We ran PET-MAD-S 1.6 (machine-learned potential) on Ag4Sn2Se5 (space group R-3m) and found that its stiffness matrix element C11 is 62.04 GPa, its stiffness matrix element C12 is 42.79 GPa, its stiffness matrix element C13 is 41.85 GPa, its stiffness matrix element C33 is 80.65 GPa and its stiffness matrix element C44 is -1.70 GPa. When a neutral Y vacancy in MgYPd2 (space group P4/mmm) (32-atom cell, from the pure elements) is calculated with DFT (r2SCAN), the defect formation enthalpy ΔHf is 2.31 eV. When HgS (space group P42/mnm) is calculated with DFT (r2SCAN), the lattice parameter along the a axis is 7.200 Å and the c is 4.220 Å. We ran hybrid DFT (HSE06) on substitutional Si on the Ge site (site 1 of 2) in Ag4HgGe2S7 (space group Cc) (1-in-4 replacement) and found that its calculated widest DOS gap near the Fermi level EF is 1.702 eV and its calculated E_LUMO − E_HOMO is 1.702 eV. When K3CrO8 (space group I-42m) is calculated with hybrid DFT (HSE06), the calculated widest DOS gap near the Fermi level EF is 3.926 eV, the calculated E_LUMO − E_HOMO is 3.926 eV and the maximum local spin moment is 1.414 Bohr magnetons. When RuNi2Pt2Pd (space group I-4m2) is calculated with optB88-vdW, the electronic DOS in a window of about ±0.4 eV centered on the Fermi energy is 1.478 states/eV per atom, the degree of spin polarisation around EF is -4.23 % and the maximum local spin moment is 0.222 Bohr magnetons. We ran DFT (r2SCAN) on AlTaNbW5 (space group Pm) and found that its K0 is 254 GPa. When the (11-20) surface of CdHg3Te4 (space group R3m) (4.6 Å thick) is calculated with DFT (LDA), the EA is 3.58 eV. When damiaoite (PtIn2) is calculated with DFT (LDA), the electronic DOS in a window of about ±0.4 eV centered on the Fermi energy is 0.391 states/eV per atom. When a neutral missing Cl atom in strontium copper oxychloride (space group I4/mmm) (35-atom supercell, referenced to the pure elements) is calculated with hybrid DFT (HSE06) (remark: doubtful: it includes the strain energy of another functional's geometry), the defect formation enthalpy ΔHf is 2.71 eV. When TiNi8 (space group I4/mmm) is calculated with DFT (r2SCAN), the volume per atom is 10.9 Å^3/atom. When a neutral Cu vacancy in NiCu (space group P63/mmc) (36-atom cell, Cu-rich) is calculated with DFT (PBEsol), the defect formation enthalpy ΔHf is 1.43 eV.